tetragonal HfO2, ε_biax = +2% in the (001) plane
functional: DFT-PBE
energy difference ΔE with respect to the unstrained lattice: 14.96 meV/atom
average in-plane stress (σxx + σyy)/2 (tensile > 0): 10.70 GPa

TiHfPb2O6 (Pmm2, #25), ε_biax = -0.5% in the (001) plane
functional: DFT-PBEsol
energy difference ΔE with respect to the unstrained lattice: 0.437 meV/atom
average in-plane stress (σxx + σyy)/2 (tensile > 0): -1.029 GPa

SnPbO2, two-dimensional crystal, +2% in-plane uniaxial strain perpendicular to the shortest lattice vector, other dimensions fixed
functional: DFT-PBE
energy difference ΔE with respect to the unstrained lattice: 1.344 meV/atom
σ2D (uniaxial, tensile positive): 0.622 N/m

Al3Ga2As3Sb2 (R3m, #160), ε_biax = +1% in the (11-20) plane
functional: DFT-PBEsol
energy difference ΔE with respect to the unstrained lattice: 1.717 meV/atom
average in-plane stress (σxx + σyy)/2 (tensile > 0): 1.179 GPa